DFT results

Q: What does ωB97M-V//ωB97X-D3(BJ) give for gaseous RuBr2(CO)2⁻ (anion of: dibromodicarbonylruthenium)?
A: The ground-state 2S + 1 value is 2.

Q: What does scalar-relativistic ωB97M-V give for the Co + Hf system (two neutral atoms in free space) (zero of energy at infinitely separated atoms, lowest electronic state obtained) (remark: not checked against measurements)?
A: The interaction potential at an internuclear distance of 0.7 Å is 679.2 eV, the interaction potential at an internuclear distance of 0.8 Å is 373.8 eV and the interaction potential at an internuclear distance of 0.9 Å is 212.1 eV.

Task: estimate the r2SCAN+rVV10 on rescaled rev-vdW-DF2 geometries result for H* on Ru(0001) (hydrogen coverage of 1.7 nm⁻², most stable position) (remark: the same calculation in rev-vdW-DF2 missed its lab check on pure metals).
Answer: hydrogen adsorption energy E_ads referenced to gas-phase 1/2 H2 (negative values are exothermic) -0.69 eV

Task: estimate the optB88-vdW//r2SCAN+rVV10 result for the reaction OH* + AcOH → OAc* + H2O (AcOH = acetic acid) on amorphous Ta2O5 with 4.7 OH per 100 Å² of surface (1.27 nm² surface unit cell) (remark: not checked against measurements; one patch of a glass that a learned potential made; the slab has a lower form).
Answer: reaction energy to the adsorbed products, relative to the separated reactants -1.30 eV, reaction energy from the separated reactants to the separated products -0.06 eV, energy of the separated products relative to the separated reactants, with surface annealing -0.33 eV and desorption energy of the gaseous by-product 1.24 eV